r²SCAN gives a Zn atom (bonded to 4 O; 3.61 Å from the defect) at an O vacancy (charge 0; the missing O was bonded to 2 Ga and 1 Zn; nearest metals Ga at 1.4 Å, Zn at 1.4 Å, Ga at 2.1 Å, Zn at 3.5 Å and Zn at 3.6 Å) in amorphous InGaZnO₄ cooled from the melt at 3 K/ps (remark: such values missed their lab check; a learned potential made the glass) a quadrupole coupling C_Q of ⁶⁷Zn of 26.6 MHz and a field-gradient asymmetry η of 0.81.